baddeleyite-type HfO₂, complex of Si replacing Hf and a Cu interstitial defect, charge 0, spin 1/2, about C1 symmetry, nucleus: Si with 3 O at 1.64 to 1.67 Å, 1 Cu at 2.16 Å and 1 Hf at 2.85 Å, part of the defect, 2.16 Å from the atom with the most spin / r2SCAN on HSE06 geometries / site spin magnetisation (Voronoi-cell integration): 0.285 electrons